Calculations on the aqueous species Ce(C2H6O2)(H2O)6³⁺ (distorted square antiprismatic, doublet, ligand bound by 2 alcohol OH, protonated at coordinated alcohol O ×2; ligand, in any protonation state: ethylene glycol) with ωB97M-V/SMD//B3LYP-D4 with no outer waters yield a lowest Wiberg bond order from Ce to the ligand's alcohol OH of 0.29, a highest Wiberg bond order from Ce to the ligand's alcohol OH of 0.31, a Ce–Ow Wiberg bond index (min) of 0.31 and a largest Ce–O(water) Wiberg bond index of 0.33.